First-principles data

crystal & symmetry & theory & remark & ΔH_mix relative to YAl3O6 (R3) and YSc3O6 (R3) [meV per atom] \\
\hline
YScAl2O6 & R3, #146 & PBE0 & doubtful: it includes the strain energy of another functional's geometry & 68.32 \\